According to r2SCAN+rVV10 and r2SCAN, InTe (P63/mmc) has a mean longitudinal polar phonon of 20 meV.
According to r²SCAN, orthorhombic PrZr2F11 (Ibam) (at 300 K) has a frequency below which heat is carried (50%) of 64 cm-1 and a frequency below which heat is carried (90%) of 264 cm-1.